{"formula": "VMg₁₅", "sg": "P6̄m2, #187", "xc": "DFT-r2SCAN", "V 3d partial density of states at the Fermi level per eV per V atom": 0.69}
{"formula": "GaNiLa", "sg": "C2/m, #12", "xc": "DFT-r2SCAN", "La 5d partial density of states at the Fermi level per eV per La atom": 0.62, "La 4f partial density of states at the Fermi level per eV per La atom": 0.064, "Ni 3d partial density of states at the Fermi level per eV per Ni atom": 0.35, "Ga 4s partial density of states at the Fermi level per eV per Ga atom": 0.029, "Ga 4p partial density of states at the Fermi level per eV per Ga atom": 0.26}
{"formula": "Ba5AuP", "sg": "P21/m", "xc": "r2SCAN+rVV10", "Ba 5d partial density of states at the Fermi level per eV per Ba atom": 0.42, "Au 5d partial density of states at the Fermi level per eV per Au atom": 0.015, "P 3p partial density of states at the Fermi level per eV per P atom": 0.10}
{"formula": "Co₆LaSi₆", "sg": "P6/mmm, #191", "xc": "DFT-r2SCAN", "La 5d partial density of states at the Fermi level per eV per La atom": 0.24, "La 4f partial density of states at the Fermi level per eV per La atom": 0.035, "Co 3d partial density of states at the Fermi level per eV per Co atom": 0.49, "Si 3p partial density of states at the Fermi level per eV per Si atom": 0.14}
{"formula": "GdI", "sg": "R3̄m, #166", "xc": "r2SCAN+rVV10", "Gd 5d partial density of states at the Fermi level per eV per Gd atom": 0.27, "Gd 4f partial density of states at the Fermi level per eV per Gd atom": 0.052, "I 5p partial density of states at the Fermi level per eV per I atom": 0.026}
{"formula": "ordered Hf₀.₅Ti₀.₅Si₂", "sg": "Amm2, #38", "xc": "DFT-r2SCAN", "Hf 5d partial density of states at the Fermi level per eV per Hf atom": 0.27, "Ti 3d partial density of states at the Fermi level per eV per Ti atom": 0.52, "Si 3p partial density of states at the Fermi level per eV per Si atom": 0.065}
{"formula": "V₃C₂", "sg": "Cmcm, #63", "xc": "DFT-r2SCAN", "V 3d partial density of states at the Fermi level per eV per V atom": 0.68, "C 2p partial density of states at the Fermi level per eV per C atom": 0.067}
{"formula": "Ag3PdCl8", "sg": "R-3m", "xc": "r2SCAN+rVV10", "Ag 4d partial density of states at the Fermi level per eV per Ag atom": 0.99, "Pd 4d partial density of states at the Fermi level per eV per Pd atom": 0.20, "Cl 3p partial density of states at the Fermi level per eV per Cl atom": 0.51}
{"formula": "Ti₂S₃ (titanium sesquisulfide)", "sg": "C2/m, #12", "xc": "DFT-r2SCAN", "Ti 3d partial density of states at the Fermi level per eV per Ti atom": 1.07, "S 3p partial density of states at the Fermi level per eV per S atom": 0.098}
{"formula": "Zn₈Pd₂Ir", "sg": "Immm, #71", "xc": "DFT-r2SCAN", "Ir 5d partial density of states at the Fermi level per eV per Ir atom": 0.53, "Pd 4d partial density of states at the Fermi level per eV per Pd atom": 0.15, "Zn 3d partial density of states at the Fermi level per eV per Zn atom": 0.007}
{"formula": "CuS₂F", "sg": "C222₁, #20", "xc": "r2SCAN+rVV10", "Cu 3d partial density of states at the Fermi level per eV per Cu atom": 0.14, "S 3p partial density of states at the Fermi level per eV per S atom": 0.15, "F 2p partial density of states at the Fermi level per eV per F atom": 0.018}
{"formula": "Zn₇Cu₂Sc₃", "sg": "R3̄m, #166", "xc": "DFT-r2SCAN", "Sc 3d partial density of states at the Fermi level per eV per Sc atom": 1.45, "Cu 3d partial density of states at the Fermi level per eV per Cu atom": 0.097, "Zn 3d partial density of states at the Fermi level per eV per Zn atom": 0.014}